Calculated properties

| crystal | case | theory | remark | result |
|---|---|---|---|---|
| adsorbed Al(CH$_3$)$_2$Cl → adsorbed Al(CH$_3$)$_2$ + adsorbed Cl on η2-CuAl(001) with Al/Cu termination, lattice axes labelled so that b < c < a | - | harmonic transition-state theory on r2SCAN+rVV10//rev-vdW-DF2 | the same calculation in rev-vdW-DF2 missed its lab check on barriers | log10 of the forward rate coefficient in s⁻¹ at 200 °C 7.5; log10 of the forward rate coefficient in s⁻¹ at 300 °C 8.5; log10 of the forward rate coefficient in s⁻¹ at 400 °C 9.2; log₁₀(k_−1/s⁻¹), reverse step, per site with θ = 1 for each reacting adsorbate, T = 300 °C 10.3; log10 γ at 300 °C, γ = reaction probability per gas-surface collision 0.0 |
| O$_2$* splitting into 2 O* on Ir(211) precovered with 1.6 MeCp per nm² | 1.82 nm² surface supercell | harmonic transition-state theory on r2SCAN+rVV10//rev-vdW-DF2 | the same calculation in rev-vdW-DF2 missed its lab check on clean surfaces' barriers; an adsorbed state may be short-lived; no saddle was found on the path | log10 of the forward rate coefficient in s⁻¹ at 200 °C 12.9; log10 of the forward rate coefficient in s⁻¹ at 300 °C 13.0; log10 of the forward rate coefficient in s⁻¹ at 400 °C 13.1 |